{"formula": "BiIn2Ag3O6", "sg": "C2/m", "xc": "SevenNet-0 (machine-learned potential)", "formation energy from the elements [eV atom⁻¹]": -0.99}
{"formula": "MgZnF4", "sg": "P-421m", "xc": "PBEsol+D3(BJ)", "remark": "doubtful: it includes the strain energy of another functional's geometry", "formation energy from the elements [eV atom⁻¹]": -2.89}
{"formula": "LaTiO3", "sg": "R-3c", "xc": "MACE-MPA-0 (machine-learned potential)", "formation energy from the elements [eV atom⁻¹]": -3.38}
{"formula": "Zn4Cd4Se3Te5", "sg": "Pm", "xc": "MACE-MPA-0 (machine-learned potential)", "formation energy from the elements [eV atom⁻¹]": -0.54}